DFT results

ordered WS0.5Se1.5 (space group P2_1/m, monoclinic); optB88-vdW; ΔE relative to the Pmn21 configuration 0.329 meV per atom